First-principles data

At the rev-vdW-DF2 level, SiMeCl3 adsorbed on bare Rh(111) (molecular adsorption, coverage 1.01 nm⁻²) (remark: at best metastable, as a reacted form is lower in r2SCAN+rVV10) shows a d$_{min}$(Cl_ads-Rh_surf) of 2.66 Å.